Computed values

r²SCAN run on Sr3Zr2O7 (I4/mmm) finished: V/N = 15.0 A^3/atom
HSE06 run on Ag3HfH7 (Fmm2) finished: computed electronic band gap = 1.12 eV
PBEsol+DMFT run on ReNi₂Pd₂Cu₃ (P4mm) finished: largest screened d-shell local moment in the paramagnetic phase = 0.130 Bohr magnetons, maximum equal-time d-shell moment = 1.036 Bohr magnetons, mass enhancement m*/m = 1.191
PBEsol run on Cs₂CuBrCl₆ (I4/mmm), under +1.5% shear between [001] and [100] finished: CBM effective mass = 0.25 m_e